First-principles data

With LDA, we obtain for trigonal PdSeS [P3m1] a density of states within about 0.4 eV of the Fermi level of 0.374 states/eV per atom.
With vdW-DF3-opt2, we obtain for cubic IrSn2 [Fm-3m] a density of states within about 0.4 eV of the Fermi level of 0.461 states/eV per atom.
With LDA, we obtain for a neutral Co antisite on the Zr site in cubic ZrFeCoGa [F-43m] (32-atom cell) a density of states within about 0.4 eV of the Fermi level of 0.773 states/eV per atom, a spin polarisation near the Fermi level of -7.16 %, a net spin moment of the cell of 2.322 μB and a largest spin moment on one atom of 1.177 μB.
With rev-vdW-DF2, we obtain for Au on the Ti site in 1T-titanium diselenide (1 in 9) a density of states within about 0.4 eV of the Fermi level of 0.432 states/eV per atom.
Calculations on a neutral N antisite on the Al site in Hf2AlN MAX phase (32-atom cell) with HSE06 yield a density of states within about 0.4 eV of the Fermi level of 0.289 states/eV per atom.
With PBEsol, we obtain for triclinic Sc2CrReCSi2 [P1] a density of states within about 0.4 eV of the Fermi level of 0.544 states/eV per atom.
With PBEsol, we obtain for La on the Pu site in hexagonal PuFe3B2 [P6/mmm] (16.7% La) (remark: doubtful) a density of states within about 0.4 eV of the Fermi level of 1.230 states/eV per atom, a spin polarisation near the Fermi level of 60.75 %, a net spin moment of the cell of 12.83 μB and a largest spin moment on one atom of 4.130 μB.
Calculations on Lu substituting for Pt in fluorite-type PtAl2 [Fm-3m] (1 in 16) with LDA yield a density of states within about 0.4 eV of the Fermi level of 0.377 states/eV per atom.
With r2SCAN, we obtain for monoclinic AlNb2W5 [Pm] a density of states within about 0.4 eV of the Fermi level of 0.626 states/eV per atom, a shear modulus (Hill average) of 99.83 GPa, a Young's modulus (Hill average) of 264.2 GPa, a Poisson's ratio (Hill average) of 0.323, a longitudinal speed of sound in a polycrystal of 5.144 km/s and a transverse speed of sound in a polycrystal of 2.629 km/s.
With MS-B86bl, we obtain for A15 niobium-tin a density of states within about 0.4 eV of the Fermi level of 1.127 states/eV per atom.
Calculations on I on the Se site (4-fold site) in orthorhombic BaMgCuSe3 [Cmcm] (1 in 18) with r2SCAN yield a density of states within about 0.4 eV of the Fermi level of 0.657 states/eV per atom.
Calculations on S on the Se site in tetragonal Y5NiSe4 [I4/m] (1 in 12) with r2SCAN yield a density of states within about 0.4 eV of the Fermi level of 0.595 states/eV per atom.